Simulation summary

| Compound | Space group | Case | Functional | Remark | ΔE$_{sub}$ [eV] |
|---|---|---|---|---|---|
| Sc6ZnTe2 | P-62m | Y substituting for Sc (12-fold site), 1 in 18 | r²SCAN | - | 0.3 |
| TiPd$_2$ intermetallic | I4/mmm | Ge substitutional on Pd (Ge$_{\mathrm{Pd}}$), on 1 of 18 sublattice sites | rMS-RPBEl | doubtful: it includes the strain energy of another functional's geometry | -0.8 |
| Ti3AuH3 | Pm-3n | Mo substituting for Ti, 1 in 12 | r²SCAN | - | 1.3 |
| SrPd3CuB | P6/mmm, no. 191 | indium replacing palladium (In_Pd), 1 of 18 replaced | HSE | doubtful: it includes the strain energy of another functional's geometry | 1.6 |
| scandium cadmium indium oxide (ScCd$_3$InO$_6$) | R3m | Na substitutional on Cd (Na$_{\mathrm{Cd}}$) (site 2 of 3), on 1 of 12 sublattice sites | r2SCAN+rVV10 | - | 1.0 |
| beta-ZnP$_2$ | - | Be substitutional on P (Be$_{\mathrm{P}}$) (site 1 of 4), on 1 of 32 sublattice sites | HSE | doubtful | 2.0 |
| scandium nitride (Sc$_3$N$_2$) | P$\bar{3}$m1 | P substitutional on N (P$_{\mathrm{N}}$), on 1 of 14 sublattice sites | r2SCAN-L | doubtful: it includes the strain energy of another functional's geometry | 2.5 |
| Al4 As3 Ga3 P4 | R3m | S substitutional on P (S$_{\mathrm{P}}$) (site 2 of 4), on 1 of 12 sublattice sites | DFT-LDA | doubtful: it includes the strain energy of another functional's geometry | 0.2 |
| AlB2-type HfB2 | P6/mmm | Ta substituting for Hf, 1 in 8 | MS-PBEl | doubtful: it includes the strain energy of another functional's geometry | 1.1 |
| palladium cobalt nickel germanide (PdCo$_2$NiGe$_2$) | P3m1 | Mn substitutional on Ni (Mn$_{\mathrm{Ni}}$), on 1 of 6 sublattice sites | HSE | doubtful: it includes the strain energy of another functional's geometry | 0.3 |
| Hf$_2$Zr$_2$Al$_3$ intermetallic | P6/mmm | Ta substitutional on Zr (Ta$_{\mathrm{Zr}}$), on 1 of 12 sublattice sites | GGA-PBEsol | - | 0.8 |
| zirconium molybdenum germanide (Zr$_2$MoGe$_2$) | P4/mbm | Ti substitutional on Zr (Ti$_{\mathrm{Zr}}$), on 1 of 12 sublattice sites | HSE | - | 0.6 |
| Br1 Cl2 O1 Ta1 | C2/m | Te substitutional on Cl (Te$_{\mathrm{Cl}}$) (2-fold site), on 1 of 12 sublattice sites | MACE-MPA-0+D3(BJ) (machine-learned potential) | - | 2.6 |
| scandium copper silicide (ScCu$_6$Si$_2$) | P4/mmm | Lu substitutional on Sc (Lu$_{\mathrm{Sc}}$), on 1 of 4 sublattice sites | r2SCAN+SOC | doubtful: it includes the strain energy of another functional's geometry | -0.2 |
| BaGe2 | Pnma | Bi substituting for Ge (site 1 of 3), 1 in 32 | DFT-LDA | doubtful: it includes the strain energy of another functional's geometry | 0.4 |
| Ag3 P1 S4 | Pmn2$_1$ | Ir substitutional on P (Ir$_{\mathrm{P}}$), on 1 of 4 sublattice sites | SevenNet-0 (machine-learned potential) | - | 1.2 |